According to WC, the (110) CsCl-type RhIn surface (6.8-Å-thick slab) has an average DOS within approximately ±0.2 eV of the Fermi level of 0.563 states/eV per atom. At the r2SCAN+rVV10 level, the (112̄0) titanium arsenide surface in P6₃/mmc, hexagonal (9.1-Å-thick slab) (remark: doubtful: it includes the strain energy of another functional's geometry) shows a specific surface energy of 1.69 J/m². At the HSE06+D3(BJ) level, the (112̄0) ordered Rb₀.₅K₀.₅H surface in R3̄m, rhombohedral (6.2-Å-thick slab) shows a computed E_gap of 3.06 eV. According to PET-OMat-S (machine-learned potential), a neutral W-on-Ta antisite defect (W(Ta)) in TaWC in P3m1, trigonal (27-site supercell, all Δμ = 0 relative to the elemental phases) has an E_f of 1.00 eV. At the DFT (PBEsol) level, In₂AlGaO₆ in Cm, monoclinic shows an energy of mixing ΔE_mix (reference states: InGaO₃ and InAlO₃, both in space group Cm) of -6.857 meV/atom. At the LDA (VWN) level, Nb substituting for Hf in monoclinic HfO2 in P21/c (25% Nb) shows a net spin magnetization integrated over the cell of 1 Bohr magnetons and a highest spin moment of any atom of 0.519 Bohr magnetons. At the vdW-DF-cx level, the (101̄0) wurtzite aluminum nitride surface in P6₃mc, hexagonal (13.5-Å-thick slab) shows a computed E_gap of 2.79 eV. Experimentally, bulk AlN (wurtzite, P63mc) has a band gap of 6.1 eV (0 K). According to DFT-LDA, a Mg substitutional on Ag (Mg(Ag)) (4-fold site) in silver orthovanadate in P1̄, triclinic (1 of 12 replaced) has a computed widest band gap in the vicinity of the Fermi level of 0.617 eV and a computed HOMO-LUMO energy gap ΔEHL of 0.000 eV. According to DFT (PBEsol), rock-salt rubidium fluoride has an electron effective mass of 0.47 m_0. According to DFT (PBEsol), a neutral missing Hf atom (v(Hf)) in ordered Hf₀.₂₅Ti₀.₇₅O₂ in P4̄m2, tetragonal (48-site supercell, all Δμ = 0 relative to the elemental phases) has an E_f of 17.04 eV. At the r2SCAN meta-GGA level, a neutral missing Ge atom (v(Ge)) (site 10 of 10) in SnGe₁₀Si in Pm, monoclinic (24-atom supercell) shows an average DOS within approximately ±0.4 eV of the Fermi level of 0.195 states/eV per atom. According to HSE06@PBE, the (010) ordered Sn₀.₅Ge₀.₅O₂ surface in Cmmm, orthorhombic (13.1-Å-thick slab) has a computed direct gap Eg,dir of 2.591 eV. According to DFT (PBEsol), the (010) MnFeP₂ surface in Pmn2₁, orthorhombic (5.2-Å-thick slab) has an average DOS within approximately ±0.2 eV of the Fermi level of 0.910 states/eV per atom, an electron spin polarization in an energy window around EF of -34.64 % and a highest spin moment of any atom of 2.158 Bohr magnetons. At the DFT (PBEsol) level, CsCl-type ruthenium aluminide shows an average DOS within approximately ±0.4 eV of the Fermi level of 0.734 states/eV per atom, a ħω_p (directional average) of 7.861 eV and a mean ρ0 × λ over crystal directions of 5.532 10⁻¹⁶ Ω m². According to r2SCAN meta-GGA, the (100) MnP-type chromium phosphide surface (5.3-Å-thick slab) (remark: doubtful) has an average DOS within approximately ±0.2 eV of the Fermi level of 0.981 states/eV per atom. At the HSE06@PBE level, the (001) rutile tin dioxide surface in P4₂/mnm, tetragonal (6.5-Å-thick slab) shows a valence band maximum below the vacuum level of 8.34 eV. Experiment gives SnO2 (P42/mnm) an ionisation energy of 7.9 eV (valence band maximum relative to vacuum). According to DFT (PBE), the (100) ordered Zr₀.₅Ti₀.₅O₂ surface in C2/m, monoclinic (15.6-Å-thick slab) has an electron affinity of 3.77 eV. At the optB88-vdW level, the (112̄0) GaAlNAs surface in P3m1, trigonal (5.4-Å-thick slab) shows a computed E_gap of 0.42 eV. At the DFT (PBE) level, ordered CdS₀.₂Se₀.₈ in Imm2, orthorhombic shows an E_f of -0.63 eV atom⁻¹. At the DFT-LDA level, a vanadium substitutional on Ge in KAlGeO₄ in P31c, trigonal (1 of 6 replaced) shows a net spin magnetization integrated over the cell of 1 Bohr magnetons and a highest spin moment of any atom of 0.958 Bohr magnetons. According to SevenNet-l3i5 (machine-learned potential), SnSi₂C₃ in Cmc2₁, orthorhombic has a V/N of 12.1 Å^3/atom. At the MACE-MPA-0 (machine-learned potential) level, the (010) surface of Na3In2CoO6 in C2/m (14.1 Å film) shows a specific surface energy of 1.22 J/m². According to DFT-LDA, the (100) Ni₃Te₂ surface in P2₁/m, monoclinic (12.2-Å-thick slab) (remark: doubtful: it includes the strain energy of another functional's geometry) has a specific surface energy of 0.47 J/m². According to SevenNet-0 (machine-learned potential), the (100) tetragonal zirconium trialuminide surface (10.0-Å-thick slab) has a specific surface energy of 1.52 J/m². At the DFT-LDA level, a Hg substitutional on In (Hg(In)) in In₂Al₂As₃P in Fmm2, orthorhombic (dopant: Hg, 10%) shows a computed widest band gap in the vicinity of the Fermi level of 0.558 eV and a computed HOMO-LUMO energy gap ΔEHL of 0.000 eV. At the DFT (PBE) level, ordered Si₀.₅Sn₀.₅ in P3m1, trigonal shows a unit-cell parameter a of 4.254 Å and a c lattice constant of 10.66 Å. At the r2SCAN meta-GGA level, the (110) fluorite-type platinum dialuminide surface (10.4-Å-thick slab) shows a work function φ of 4.58 eV. According to DFT (PBEsol), an As substitutional on Si (As(Si)) (site 2 of 4) in Zr₂TiPtSi₄ in Pm, monoclinic (-2% biaxial strain in the (001) plane (indexed on the ordered cell), 6.25% As doping) has a unit-cell parameter a of 4.974 Å, a unit-cell parameter b of 3.655 Å, a c lattice constant of 7.139 Å, a doped-site bond distance d_avg, averaged over the 9 nearest neighbours of 2.786 Å and a relative change in mean atomic volume of 1.105 %. At the PBE+D3(BJ) level, a neutral missing Mo atom (v(Mo)) (next to 3 Se and 3 Te) in WMoSe₃Te in P3m1, trigonal (36-atom supercell) shows a mean outward displacement of first-shell atoms from the defect site of -0.070 Å and a greatest distance moved by any host atom of 0.173 Å. At the DFT (PBE) level, a neutral Al-on-Nb antisite defect (Al(Nb)) in Ta₂Nb₂CuAgAl₁₀ in I4/mmm, tetragonal (32-atom supercell) shows an average DOS within approximately ±0.4 eV of the Fermi level of 0.407 states/eV per atom. At the DFT (PBEsol) level, TaMo₂CrN₄ in P3m1, trigonal (remark: doubtful) shows a unit-cell parameter a of 2.836 Å and a c lattice constant of 11.00 Å. According to DFT (PBE), the (112̄0) SrMn₂As₂ surface in P3̄m1, trigonal (7.9-Å-thick slab) (remark: not the ground state; doubtful: it includes the strain energy of another functional's geometry) has a specific surface energy of 0.68 J/m².